DFT results

* WSi on amorphous HfO2: r2SCAN with HSE06 band edges (remark: a learned potential made the glass; doubtful) p-type barrier height 3.868 eV
* crystalline W3V/amorphous ZrO2 interface: r2SCAN with HSE06 band edges (remark: a learned potential made the glass; doubtful) p-type barrier height 3.783 eV
* Sc3Pt/amorphous SiO2 interface: r2SCAN with HSE06 band edges (remark: a learned potential made the glass; doubtful) p-type barrier height 5.978 eV
* Sb3Ir/amorphous Al2O3 interface: r2SCAN with HSE06 band edges (remark: a learned potential made the glass; doubtful) p-type barrier height 3.638 eV
* GaN/amorphous Al0.8Ga0.2O1.5 interface: r2SCAN with hybrid band edges (remark: a learned potential made the glass) hole tunneling barrier 1.324 eV
* Ta3Co/amorphous ZrO2 interface: r2SCAN with HSE06 band edges (remark: a learned potential made the glass; doubtful) p-type barrier height 3.899 eV
* HfN(100)/single-layer PbI2 junction: r2SCAN+rVV10 with HSE06 band edges (remark: the sheet didn't stay whole; this method failed a lab check: a barrier's change between two contacts, against spectra) p-type barrier height 2.324 eV
* W3Cd/amorphous HfSiO4 interface: r2SCAN with HSE06 band edges (remark: a learned potential made the glass; doubtful) p-type barrier height 4.758 eV